At the r²SCAN+rVV10 level, recoil-free γ-ray resonance absorption by antimony-121 in Sr2Pd2Sb (space group C2/c) shows an isomer shift (IS) at the Sb site relative to InSb of 1.56 mm/s, a quadrupole coupling eQV_zz at the Sb site of -5.19 mm/s, a Vzz(Sb) of 11.8 ×10²¹ V/m² and a Sb quadrupolar asymmetry parameter ηQ of 0.35.
At the r²SCAN+U level, Rb5Np2Cl12 (space group P-1) shows a total magnetic moment per atom of 0.37 μB/atom.
According to DFT-r2SCAN, Ba2HfF8 (space group Cm) has a Ba 5p electron count per atom (filled states) of 5.9, a centroid of the occupied Ba 5p PDOS (E_VBM = 0) of -8.27 eV, a Hf 5d electron count per atom (filled states) of 1.4, a centroid of the occupied Hf 5d PDOS (E_VBM = 0) of -3.03 eV, a F 2p electron count per atom (filled states) of 5.7 and a centroid of the occupied F 2p PDOS (E_VBM = 0) of -1.45 eV.
At the DFT-r2SCAN level, Ca3IrO6 (space group R-3) shows an electron effective mass in the ab plane of 5.4 m₀ and an effective electron mass in the c direction of 6.9 m₀.
According to r²SCAN shifted to the HSE06 gap, KNa5H6 (space group C2/m) has an E_onset (direct absorption, α = 1/μm) of 4.72 eV, a theoretical absorption onset energy minus bandgap of 0.25 eV, an E_onset (direct absorption, α = 10/μm) of 5.24 eV, a direct absorption coefficient at 589 nm of 0.00 per μm and a maximum theoretical PV efficiency for a 0.5-micrometer-thick absorber (direct absorption only) of 0.0 %.
At the r²SCAN+U+rVV10 level, MoF5 (space group C2/m) shows a band gap pressure coefficient of -43.9 meV/GPa, a theoretical slope of Eg versus the natural logarithm of volume of 0.75 eV, a theoretical direct band gap deformation potential ∂Eg,dir/∂ln V of 0.76 eV, a fractional change in magnetic moment per fractional change in volume of 0.02 and an inverse volume compressibility of 17.2 GPa.
According to r²SCAN+rVV10, CaEuAu2Bi2 (space group P3m1) has a mean net atomic charge of Ca from Bader analysis of 1.42 e, a mean net atomic charge of Eu from Bader analysis of 1.33 e, a mean net atomic charge of Au from Bader analysis of -0.95 e and a mean net atomic charge of Bi from Bader analysis of -0.42 e.
According to DFT-r2SCAN, Ca2Cu4SnAs3 (space group P-4m2) has a R(450 nm) of 41 %, a R(550 nm) of 36 %, a R(633 nm) of 39 % and a R(650 nm) of 40 %.
According to r²SCAN+rVV10, CuSbS3 (space group R-3) has a mean atoms-in-molecules (AIM) basin volume for Cu of 14.1 Å3, a mean atoms-in-molecules (AIM) basin volume for Sb of 15.3 Å3 and a mean atoms-in-molecules (AIM) basin volume for S of 24.7 Å3.
According to DFT-r2SCAN, Ni6BAs2 (space group P-62m) has a real part of the relative permittivity at 633 nm of 0.56 and an imaginary part of the dielectric constant at a wavelength of 633 nm of 30.
At the DFT-r2SCAN level, Bi2Ti4O11 (space group C2/c) shows an electron effective mass of 1.60 m₀.
At the DFT-r2SCAN level, CsP2AtO8 (space group C2/m) shows a nearest-neighbour P–O distance of 1.48 Å, a nearest-neighbour At–O distance of 2.12 Å and a nearest-neighbour Cs–O distance of 3.16 Å.